Simulation summary

Calculations on V9W4 (space group R-3m) with PBEsol yield a cell parameter a of 4.867 Å, a lattice constant c of 26.36 Å, a density ρ of 11.00 g/cm^3 and an avg. NN distance r_NN of 2.497 Å.